| Formula | Symmetry | System | Theory | Remark | Result |
|---|---|---|---|---|---|
| ZrTi2Se6 | P-3m1 | -3.6% uniaxial strain along [1-100], other dimensions held | rVV10 | - | lowest Γ-point phonon frequency excluding acoustic modes (imaginary reported as negative) 25.11 cm^-1 |
| Na2Li2SrP2 | R-3m | - | DFT (PBEsol) | without LO-TO splitting | maximum zone-center phonon frequency (no LO-TO splitting) 385 cm^-1 |